## Ba2Rh4InSb3 (P-4m2)
r²SCAN results
nearest neighbours (Rh–Sb): 2.67 Å
nearest neighbours (Rh–In): 2.70 Å
nearest neighbours (Ba–Rh): 3.54 Å

## Zn4Ni5V (P4/mmm)
r²SCAN results
width of hyperbolic range: 0.00 eV
mean interband ε2 from 800 to 2500 nm: 43

## Cu3PdNi2 (R-3m)
r²SCAN results
electrons per atom (filled shells, Ni 3d): 8.8
band centre from the Fermi level (filled shells, Ni 3d): -1.80 eV
electrons per atom (filled shells, Pd 4d): 9.5
band centre from the Fermi level (filled shells, Pd 4d): -3.32 eV
electrons per atom (filled shells, Cu 3d): 9.8
band centre from the Fermi level (filled shells, Cu 3d): -2.69 eV

## MoK2O3S (C2/m)
r²SCAN results
elastic constant (C46): -3.5 GPa

## Na8P8O24·6H2O (P-1)
r2SCAN shifted to the HSE06 gap results
refractive index at 589 nm (at 30° from b): 1.47
refractive index at 589 nm (at 23° from c): 1.48
refractive index at 589 nm (at 29° from a): 1.50

## Pu2MnCs2Se6 (C2/m)
r2SCAN+rVV10 results
volume: 33.1 Å³/atom

## PdAgO2 (Pmna)
HSE results
sizes of the largest moments within atomic spheres (Ag): 0.44 μB

## C4H14CoN2O6P2 (C2/c)
r2SCAN+rVV10 results
electron density of states mass: 29 m_e
effective density of conduction states at 300 K: 3.9e+21 per cm³
distance to the next conduction band of its spin: 0.01 eV
hole density of states mass: 20 m_e
effective density of valence states at 300 K: 2.3e+21 per cm³
distance to the next valence band of its spin: 0.05 eV

## ZnBa4 (Pm-3m)
r²SCAN results
wavelength (dip in reflectance): 460 nm
reflectance (dip in reflectance): 46 %

## InIrNbLi (F-43m)
r²SCAN results
gap slope with pressure: 0.0 meV/GPa
theoretical gap slope with log volume: -0.01 eV
theoretical least direct gap slope with log volume: -0.93 eV
hydrostatic bulk modulus: 167 GPa

## Cu5Rh3 (R-3m)
r²SCAN results
interband ε2 (0.5 eV): 114
interband ε2 (0.75 eV): 76
interband ε2 (1 eV): 53
interband ε2 (1.25 eV): 39
interband ε2 (1.5 eV): 29
interband ε2 (2 eV): 21

## C2H8ClNS (P21/c)
r2SCAN+rVV10 results
mean Bader charge (C): 0.12 e
mean Bader charge (H): 0.22 e
mean Bader charge (N): -1.16 e
mean Bader charge (S): -0.08 e
mean Bader charge (Cl): -0.76 e

## LaRbTe2O8 (C2/c)
HSE results
theoretical band gap: 4.02 eV

## TmTl2RbI6 (R3)
r2SCAN+rVV10 results
volume: 45.9 Å³/atom

## GaPrTeO6 (P-31c)
r²SCAN results
energy of formation: -2.20 eV/atom

## SnCuIrZr (F-43m)
r²SCAN results
mean electron mass: 1.20 m_e